{"compound": "HfTa2Nb3N6", "space_group": "Pm", "method": "GGA-PBEsol", "density of states N(E) averaged over approximately EF ± 0.4 eV [states/eV per atom]": 0.274}
{"compound": "TiNbAl6", "space_group": "C2/m", "system": "neutral Al vacancy (next to 8 Al, 3 Nb and 1 Ti), 24-atom cell", "method": "SCAN", "density of states N(E) averaged over approximately EF ± 0.4 eV [states/eV per atom]": 0.488}
{"compound": "pyrite-type IrO2", "method": "r²SCAN", "density of states N(E) averaged over approximately EF ± 0.4 eV [states/eV per atom]": 0.614}
{"compound": "TiNiAl4", "space_group": "Amm2", "system": "neutral C interstitial, 36-atom cell", "method": "DFT-LDA", "density of states N(E) averaged over approximately EF ± 0.4 eV [states/eV per atom]": 0.467}
{"compound": "Pt3Ni5Si8", "space_group": "Pm, monoclinic", "system": "neutral Si monovacancy (V_{Si}) (site 1 of 8), 32 atoms per supercell", "method": "GGA-PBE", "density of states N(E) averaged over approximately EF ± 0.4 eV [states/eV per atom]": 0.302}
{"compound": "SnPtSSe3", "space_group": "P3m1, trigonal", "system": "neutral S self-interstitial (S_{i}), 24 atoms per supercell", "method": "PBE+D3(BJ)", "density of states N(E) averaged over approximately EF ± 0.4 eV [states/eV per atom]": 0.173}
{"compound": "Ti2Nb3N5", "space_group": "P-6m2", "system": "Hf substituting for Ti, 25% Hf", "method": "DFT-LDA", "density of states N(E) averaged over approximately EF ± 0.4 eV [states/eV per atom]": 0.425}
{"compound": "Pb4FeRuTa2O12", "space_group": "I4/mmm", "method": "r²SCAN", "density of states N(E) averaged over approximately EF ± 0.4 eV [states/eV per atom]": 0.119, "degree of spin polarisation around EF [%]": -96.12, "largest atomic spin magnetic moment [Bohr magnetons]": 3.736}
{"compound": "Zr2CS MAX phase", "space_group": "P63/mmc", "system": "P substituting for S, 1 in 8", "method": "r²SCAN", "density of states N(E) averaged over approximately EF ± 0.4 eV [states/eV per atom]": 0.215}
{"compound": "ordered Zr0.5Ti0.5N", "space_group": "P4/mmm, tetragonal", "system": "Pb at the Ti position (Pb_{Ti}), 1 out of 8", "method": "DFT-LDA", "density of states N(E) averaged over approximately EF ± 0.4 eV [states/eV per atom]": 0.363}
{"compound": "C14 ScOs2", "system": "Ti at the Sc position (Ti_{Sc}), 1 out of 12", "method": "optB86b-vdW", "density of states N(E) averaged over approximately EF ± 0.4 eV [states/eV per atom]": 0.926}
{"compound": "Pt2SSe2Te", "space_group": "P3m1, trigonal", "system": "Br at the S position (Br_{S}), 1 out of 4", "method": "PBE+D3(BJ)", "density of states N(E) averaged over approximately EF ± 0.4 eV [states/eV per atom]": 0.327}
{"compound": "Ni3CuAl4", "space_group": "P4/mmm, tetragonal", "system": "Li at the Ni position (Li_{Ni}) (site 2 of 3), 1 out of 12", "method": "GGA-PBE", "density of states N(E) averaged over approximately EF ± 0.4 eV [states/eV per atom]": 0.311}
{"compound": "Hf2CN", "space_group": "P4/mmm", "system": "Cl substituting for N, 1 in 8", "method": "GGA-PBE", "density of states N(E) averaged over approximately EF ± 0.4 eV [states/eV per atom]": 0.234}
{"compound": "IrCuAl2", "space_group": "P4/mmm, tetragonal", "system": "Zn at the Al position (Zn_{Al}), with 25% zinc", "method": "GGA-PBE", "density of states N(E) averaged over approximately EF ± 0.4 eV [states/eV per atom]": 0.293}
{"compound": "WSiGe", "space_group": "Pmmn, orthorhombic", "system": "Zr at the W position (Zr_{W}) (next to 4 Ge and 6 Si), with 12.5% zirconium", "method": "GGA-PBE", "density of states N(E) averaged over approximately EF ± 0.4 eV [states/eV per atom]": 0.265}